First-principles data

InTeSe (space group P21/c) was studied in r2SCAN+rVV10, where its main component V_zz of the EFG tensor at Se equals 30.4 ×10²¹ V/m² and its EFG asymmetry parameter η at the Se site equals 0.60.

CaLa2Mg5 (space group I4/mmm) was studied in DFT (r2SCAN), where its E_f equals -0.08 eV per atom.